trigonal Ni₂AgTe₃ in No. 164, Niᵢ[0] center, periodic cell with 36 atoms by HSE06 -> density of states within about 0.4 eV of the Fermi energy 0.245 states/eV per atom
tetragonal CoRuCuAl₃ in No. 139 by SCAN (remark: doubtful: the average over energy may be far from the value at the Fermi level itself, and can even change the other way) -> density of states within about 0.4 eV of the Fermi energy 0.297 states/eV per atom
tetragonal MgLaZnIn₂ in No. 119, Ag(In) center, on 1 of 10 sublattice sites by HSE06 -> density of states within about 0.4 eV of the Fermi energy 0.344 states/eV per atom
rhombohedral Ru₃Co₅Si₈ in No. 146 by r2SCAN -> density of states within about 0.4 eV of the Fermi energy 0.301 states/eV per atom, spin polarization near the Fermi level -31.15 %, largest local magnetic moment (spin contribution) 0.912 μB
1T-titanium diselenide in No. 164, Si(Ti) center, on 1 of 9 sublattice sites by HSE06+D3(BJ) -> density of states within about 0.4 eV of the Fermi energy 0.114 states/eV per atom
AuCu3 in Pmmm, neutral Au-on-Cu antisite (next to 4 Au and 8 Cu), 32-atom cell by r2SCAN -> density of states within about 0.4 eV of the Fermi energy 0.280 states/eV per atom
monoclinic Hf₇ZrSi₈ in No. 8 by optB88-vdW -> density of states within about 0.4 eV of the Fermi energy 0.282 states/eV per atom
rhombohedral PdAu₂Sn₃ in No. 167 by HISS -> density of states within about 0.4 eV of the Fermi energy 0.285 states/eV per atom
monoclinic AuCu₇Sn₈ in No. 10, As(Sn) center (site 3 of 3), on 1 of 16 sublattice sites by r2SCAN -> density of states within about 0.4 eV of the Fermi energy 0.322 states/eV per atom
NiSi in Pmmn, Mo substituting for Ni, 1 in 16 by HSE06 -> density of states within about 0.4 eV of the Fermi energy 0.173 states/eV per atom
tetragonal La₂Mn₃RhP₄ in No. 115, Cu(Mn) center (site 3 of 3), on 1 of 9 sublattice sites by r2SCAN (remark: doubtful: the cells may be in different spin or electronic states, so their differences needn't come from the stated change) -> density of states within about 0.4 eV of the Fermi energy 0.597 states/eV per atom, net magnetic moment of the simulation cell (spin only) 29 μB
rhombohedral SnGe in No. 166 by rev-vdW-DF2 -> density of states within about 0.4 eV of the Fermi energy 0.143 states/eV per atom
hexagonal Sc₁₂Ir₂TeSe₃ in No. 174 by BEEF-vdW -> density of states within about 0.4 eV of the Fermi energy 1.067 states/eV per atom, ΔH_mix relative to Sc₆IrTe₂ (P6̄2m) and Sc₆IrSe₂ (P6̄2m) 4.969 meV atom⁻¹
cubic Mn₈LiCo₁₅Si₈ in No. 216 by HSEsol -> density of states within about 0.4 eV of the Fermi energy 0.196 states/eV per atom, spin polarization near the Fermi level 53.79 %, largest local magnetic moment (spin contribution) 3.550 μB
tetragonal La₂AsSe in No. 141, Sn(As) center, on 1 of 8 sublattice sites by r2SCAN+SOC -> density of states within about 0.4 eV of the Fermi energy 0.387 states/eV per atom
V9W4 in R-3m, neutral W vacancy (16-fold site), 52-atom cell by optPBE-vdW -> density of states within about 0.4 eV of the Fermi energy 1.038 states/eV per atom